Computed values

Formula & Space group & System & Theory & Remark & Result \\
\hline
Zr6Fe7 & R-3m, #166 & (10-11)-oriented surface, 4.2 Å slab & PBEsol+SOC & - & surface formation energy 2.38 J m-2 \\
TiHfPd6 & P4/mmm & - & r2SCAN meta-GGA & - & mean atomic volume 15.3 Å³ per atom \\
Hf3Sc3Rh4In6 & Amm2, #38 & - & r2SCAN meta-GGA & - & theoretical density 9.354 g/cm3; average nearest-neighbor distance 2.813 Å; lattice constant a 6.586 Å; b 12.86 Å; unit-cell parameter c 7.422 Å; average distance from Hf to its 12 nearest neighbors 3.036 Å \\
CoCrAs2 & Pmn21 & (100) surface, 3.5 Å film & rMS-RPBEl & doubtful: it includes the strain energy of another functional's geometry & surface formation energy 0.89 J m-2 \\
TiTaAlN & P-6m2, #187 & neutral nitrogen monovacancy (VN), 32-atom simulation cell, with respect to the elemental phases & r2SCAN+SOC & doubtful & defect formation enthalpy ΔHf 3.21 eV \\
Ba4CuAu3As4 & Imm2, #44 & - & r2SCAN meta-GGA & - & theoretical density 7.712 g/cm3; average nearest-neighbor distance 2.863 Å; lattice constant a 4.521 Å; b 18.30 Å; unit-cell parameter c 7.825 Å; average distance from Cu to its 3 nearest neighbors 2.537 Å \\
Ni7Al & I4/mmm, #139 & - & r2SCAN meta-GGA & - & formation energy per atom -0.20 eV atom⁻¹ \\
Sc6PdSi2 & P31m, #157 & arsenic replacing silicon (AsSi), site fraction 1/6 & HSE06 hybrid DFT & doubtful: the cells may differ in a second way, such as a distortion that only some of them made, so their differences needn't come from the stated change & ΔE_sub -1.46 eV \\
Ta2NbN3 & P6_3/mmc, #194 & neutral boron interstitial (B_i), 48-atom simulation cell, with respect to the elemental phases & TM & doubtful: it includes the strain energy of another functional's geometry & defect formation enthalpy ΔHf 3.00 eV \\
Cu3Au-type MnPt3 & - & magnesium replacing platinum (MgPt), site fraction 1/24 & HSE06 hybrid DFT & doubtful: the cells may be in different spin or electronic states, so their differences needn't come from the stated change & cell spin magnetic moment 38.12 μB \\
Ba2ZnO3 & C2/c, #15 & carbon replacing oxygen (CO) (site 1 of 4), site fraction 1/12 & r2SCAN meta-GGA & - & cell spin magnetic moment 2 μB; largest local magnetic moment (spin contribution) 1.038 μB \\
RaSr3S4 & Cmmm, #65 & yttrium replacing strontium (YSr) (site 2 of 2), 16.7% Y-doped & GAM & - & calculated width of the largest electronic gap close to EF 2.284 eV; calculated HOMO-LUMO energy gap ΔEHL 0.000 eV \\
Mg4STe3 & Pmm2, #25 & neutral sulfur monovacancy (VS), 32-atom simulation cell, with respect to the elemental phases & DFT (PBEsol) & - & defect formation enthalpy ΔHf 4.14 eV \\
Y3PSb2 & I4/mmm, #139 & (110)-oriented surface, 11.9 Å slab & MS-B86bl & - & average DOS within approximately ±0.2 eV of the Fermi level 0.094 states/eV per atom \\
Co2AuTe4 & I4_1/amd, #141 & selenium replacing tellurium (SeTe), site fraction 1/16 & WC & doubtful: it includes the strain energy of another functional's geometry & ΔE_sub -0.14 eV \\
LiH2N & - & neutral hydrogen monovacancy (VH) in a sheet, supercell size: 48 atoms & DFT-LDA & - & cell spin magnetic moment 1 μB \\